Simulation summary

* amorphous In-Zn oxide (In:Zn = 5:1), O atom (bonded to 3 In and 1 Zn; 3.90 Å from the defect) at an O vacancy holding two H (charge 0; as two H on metals; the missing O was bonded to 3 In; nearest metals In at 1.8 Å, In at 2.2 Å, In at 2.3 Å, In at 3.1 Å and In at 3.3 Å): HSE06 on r²SCAN geometries (remark: such values missed their lab check; a learned potential made the glass; includes a lasting rearrangement of the glass) ¹⁷O C_Q -4.36 MHz
* adsorbate-free ZrN(100), ordered monolayer of the amine C6H7N (R-NH2 → RNH2*, R = phenyl), 1-molecule cell, 3.18 molecules/nm²: rev-vdW-DF2 average number of molecule–surface bonds 1 per molecule, molecule–substrate bond length d(N–Zr) 2.46 Å
* CCCHC(C)O* → CCCHCC* + O* on Al/Cu-terminated θ-CuAl2(101): harmonic transition-state theory on optB88-vdW//rev-vdW-DF2 (remark: the same calculation in rev-vdW-DF2 missed its lab check on barriers; the surface itself rearranges; a much lower path may exist) log10(kf/s⁻¹) at 200 °C 0.0, log10(kf/s⁻¹) at 300 °C 2.3, log10(kf/s⁻¹) at 400 °C 3.9, log10 of the reverse reaction rate per site in s⁻¹ at unit coverages and 300 °C -5.9
* shorted MIM capacitor with a wurtzite GaN(0001) layer and SrVO3(001) electrodes (SrO termination), 8 cation monolayers, cubic SrVO3 perovskite epitaxially strained to the film, atomically sharp interfaces, single domain: r²SCAN+rVV10 (remark: not checked against measurements; an electrode reconstructed; sensitive to spin; carriers spilled into the film in r2SCAN+rVV10, so barriers and fields reflect a pinned band edge, not the interface) out-of-plane electric field in the film (negative when opposite to the polarization) -16.6 MV/cm